Simulation summary

Q: What does HSE06 give for IrTa7 [Im-3m, No. 229]?
A: The B_0 is 225 GPa.

Q: What does vdW-DF2 give for GaAuCu2Se4 [I-42m, No. 121] ((100) biaxial strain, ε = +2%) (remark: doubtful: the average over energy may be far from the value at the Fermi level itself, and can even change the other way)?
A: The N(E) within ~0.2 eV of E_F is 0.610 states/eV per atom.

Task: estimate the SevenNet-l3i5 (machine-learned potential) result for Al3PtCo2 [P4/mmm, No. 123].
Answer: VRH shear modulus G 53.02 GPa, Young's modulus (Voigt–Reuss–Hill average) 145.3 GPa, stiffness matrix element C11 222.9 GPa, stiffness matrix element C12 160.1 GPa, stiffness matrix element C13 170.6 GPa and stiffness matrix element C33 235.4 GPa

Q: What does PBEsol give for osmium tetraphosphide [C2221, No. 20]?
A: The frequency of the lowest Γ-point optical mode (negative values denote imaginary frequencies) is 128.7 cm⁻¹.

Q: What does revTPSS give for Pd2Mo [Cmcm, No. 63] (remark: doubtful: it includes the strain energy of another functional's geometry)?
A: The formation energy is -0.12 eV per atom.

Task: estimate the PET-OMat-S (machine-learned potential) result for SrLi2Pd [Cmcm].
Answer: B_0 26 GPa

Task: estimate the optB86b-vdW result for WC2 [R-3m, No. 166].
Answer: N(E) within ~0.2 eV of E_F 0.271 states/eV per atom and mean Fermi speed 9.197 10⁵ m/s

Task: estimate the MACE-MPA-0+D3(BJ) (machine-learned potential) result for NaCsI2O6 [Pm, No. 6].
Answer: VRH shear modulus G 12.37 GPa, Young's modulus (Voigt–Reuss–Hill average) 29.93 GPa, VRH Poisson's ratio 0.209, longitudinal wave speed c_L in a polycrystal 2.791 km s⁻¹, isotropic aggregate V_S 1.692 km s⁻¹ and Debye temperature from elastic constants 207.1 K

Task: estimate the PBEsol result for PtNi7 [Cmmm] (+2.4% biaxial strain in the (001) plane).
Answer: lattice parameter a 5.128 Å, b lattice parameter 10.24 Å, c-axis lattice parameter 3.420 Å, density 11.21 g/cm^3, mean nearest-neighbor separation 2.461 Å and smallest first-neighbour distance of nickel 2.444 Å

Task: estimate the HLE17 result for C2Cl6Zn [P21/c, No. 14] (external pressure of 2 GPa) (remark: doubtful).
Answer: m_h* (harmonic average over directions) 2.443 m₀

Task: estimate the r²SCAN+D3(BJ) result for GaIn3Se4 [P3m1, No. 156].
Answer: theoretical minimum direct band gap 0.781 eV

Task: estimate the PBEsol result for Sn2PdIr2MnTi2 [P-4m2, No. 115].
Answer: mean atomic volume 15.2 Å³ per atom

Q: What does HSE06 give for ZnCdS2 [Amm2, No. 38]?
A: The theoretical band gap is 0.98 eV.

Task: estimate the PBEsol result for L12 TiPt3 [Pm-3m] (+0.5% uniaxial strain along [001]).
Answer: mean Fermi speed 2.449 10⁵ m/s, E_strained − E_unstrained 0.260 meV per atom and stress along the uniaxial loading direction (positive for tension) 1.186 GPa

Q: What does PBEsol give for GaInBa2O5 [Cm, No. 8] (+1% biaxial strain in (001), no Poisson relaxation)?
A: The E_strained − E_unstrained is 1.902 meV per atom and the average in-plane normal stress (+ tensile, − compressive) is 2.208 GPa.

Task: estimate the PBEsol result for PdUSb2 [P4/nmm, No. 129] ((001) biaxial strain, ε = +3%).
Answer: N(E) within ~0.4 eV of E_F 1.843 states/eV per atom, maximum site-projected spin moment 1.875 μB, E_strained − E_unstrained 17.09 meV per atom and average in-plane normal stress (+ tensile, − compressive) 3.883 GPa

Q: What does HSE06 give for tantalum digermanide [I4/mmm, No. 139]?
A: The B_0 is 167 GPa.

Q: What does r²SCAN-L give for C6H6IP [P21/m, No. 11]?
A: The effective mass of electrons is 1.53 m₀.

Q: What does HSE06 give for Zr5Al2C3 [R-3m]?
A: The N(E) within ~0.2 eV of E_F is 0.223 states/eV per atom.

Task: estimate the r2SCAN result for Pd2Yb [Fd-3m, No. 227] (remark: doubtful: two programs disagree under PBEsol).
Answer: N(E) within ~0.2 eV of E_F 0.561 states/eV per atom

Q: What does PBEsol give for Na3Cs2Br5 [C2/m, No. 12] (in the unit cell of Rb2Na3Br5)?
A: The effective mass of electrons is 0.33 m₀.

Q: What does PBEsol give for LiAu8 [I4/mmm, No. 139] (in the unit cell of Pt8Li)?
A: The N(E) within ~0.2 eV of E_F is 0.237 states/eV per atom, the VRH shear modulus G is 53.78 GPa, the Young's modulus (Voigt–Reuss–Hill average) is 152.2 GPa, the stiffness matrix element C11 is 411.3 GPa, the stiffness matrix element C12 is 215.4 GPa and the stiffness matrix element C13 is 274.3 GPa.

Task: estimate the PET-MAD-S 1.6 (machine-learned potential) result for Pb2AuPtLa [P4/nmm, No. 129] (remark: without LO-TO splitting).
Answer: highest Γ-point phonon frequency 162 cm⁻¹

Task: estimate the r2SCAN result for B2Al5P7 [R3m, No. 160] (external pressure of 2 GPa).
Answer: volume strain ε_V -1.930 %